When a sheet of germanium diselenide (GeSe2) (on the lattice of HfSe2) is calculated with PBEsol, the mean distance to the nearest neighbour is 2.597 Å, the height between the outermost atoms is 2.932 Å and the mean distance from the Ge site to its 6 nearest neighbours is 2.597 Å.
When S3Se3Sn2Ti (No. 156) (-2.4% biaxial strain in the (0001) plane, other dimensions held) is calculated with r2SCAN+D3(BJ), the mean distance to the nearest neighbour is 2.558 Å, the shortest distance from Ti to its first shell of neighbours is 2.552 Å and the longest distance from Ti to its first shell of neighbours is 2.553 Å.
We ran PBEsol on a sheet of sodium tetrachlorobismuthate (NaBiCl4) (+4% biaxial strain in its plane) and found that its mean distance to the nearest neighbour is 2.727 Å, its height between the outermost atoms is 3.011 Å, its shortest distance from Cl to its first shell of neighbours is 2.668 Å and its longest distance from Cl to its first shell of neighbours is 3.123 Å.
When wurtzite copper iodide (No. 186) (+1.6% uniaxial strain along [0001], other dimensions held) is calculated with PBE, the mean distance to the nearest neighbour is 2.646 Å, the shortest distance from I to its first shell of neighbours is 2.646 Å and the longest distance from I to its first shell of neighbours is 2.653 Å.
When titanium tungsten aluminum carbide (Ti2W2AlC3) (No. 156) (+1.5% biaxial strain in the (0001) plane, other dimensions held) is calculated with r²SCAN, the mean distance to the nearest neighbour is 2.230 Å, the shortest distance from Al to its first shell of neighbours is 2.798 Å and the longest distance from Al to its first shell of neighbours is 3.093 Å.
We ran PBE+D3(BJ) on niobium tungsten sulfide (NbW3S8) (No. 25) (+1.5% shear strain between [100] and [001]) and found that its mean distance to the nearest neighbour is 2.409 Å, its shortest distance from Nb to its first shell of neighbours is 2.431 Å and its longest distance from Nb to its first shell of neighbours is 2.451 Å.
When lanthanum zirconium silicide (LaZr3Si4) (No. 6) (-2.25% biaxial strain in the (001) plane, other dimensions held) is calculated with r²SCAN, the mean distance to the nearest neighbour is 2.594 Å, the shortest distance from Si to its first shell of neighbours is 2.414 Å and the longest distance from Si to its first shell of neighbours is 3.149 Å.
When Bi2FeAlO6 (R3) (+2.4% biaxial strain in the (11-20) plane, other dimensions held) is calculated with PBE, the mean distance to the nearest neighbour is 2.001 Å, the shortest distance from Fe to its first shell of neighbours is 1.966 Å and the longest distance from Fe to its first shell of neighbours is 2.307 Å.
We ran PBEsol on BCuSi (No. 194) (on the lattice of AuBSi) and found that its mean distance to the nearest neighbour is 2.267 Å and its mean distance from the Cu site to its 12 nearest neighbours is 2.821 Å.
When zinc bismuth oxide (ZnBi2O6) (No. 136) (+3% biaxial strain in the (001) plane, other dimensions held) is calculated with PBE, the mean distance to the nearest neighbour is 2.150 Å, the shortest distance from O to its first shell of neighbours is 2.140 Å and the longest distance from O to its first shell of neighbours is 2.221 Å.
When ordered ZrS0.5Se1.5 (No. 164) (on the lattice of Mo2SSe3) is calculated with PBE+D3(BJ), the mean distance to the nearest neighbour is 2.582 Å and the mean distance from the Zr site to its 6 nearest neighbours is 2.598 Å.
When HfSn3O8 (Cmmm) (-1.5% biaxial strain in the (001) plane, other dimensions held) is calculated with PBE, the mean distance to the nearest neighbour is 2.060 Å, the shortest distance from Sn to its first shell of neighbours is 2.058 Å and the longest distance from Sn to its first shell of neighbours is 2.087 Å.
We ran PBE on hcp elemental silver (No. 194) (-3.6% biaxial strain in the (0001) plane, other dimensions held) and found that its mean distance to the nearest neighbour is 2.825 Å, its shortest distance from Ag to its first shell of neighbours is 2.825 Å and its longest distance from Ag to its first shell of neighbours is 2.902 Å.
When manganese(II) telluride (MnTe) (No. 194) (+1.5% shear strain between [0001] and [1-100]) is calculated with PBEsol, the mean distance to the nearest neighbour is 2.765 Å and the shortest distance from Mn to its first shell of neighbours is 2.762 Å.
We ran PBE on CoNiGeSi (Pmc21) (+3% uniaxial strain along [100], other dimensions held) and found that its mean distance to the nearest neighbour is 2.324 Å, its shortest distance from Ni to its first shell of neighbours is 2.305 Å and its longest distance from Ni to its first shell of neighbours is 2.841 Å.
We ran PBEsol on lithium antimonide (LiSb2) (No. 63) (+1.5% biaxial strain in the (100) plane, other dimensions held) and found that its mean distance to the nearest neighbour is 2.996 Å, its shortest distance from Li to its first shell of neighbours is 2.940 Å and its longest distance from Li to its first shell of neighbours is 3.277 Å.